SrAs2S4 (P1) was studied in optB88-vdW, where its average volume per atom equals 26.2 Å³/atom. Within HSE, TiZr5N6 (P4/mmm) is found to have an average volume per atom of 11.5 Å³/atom.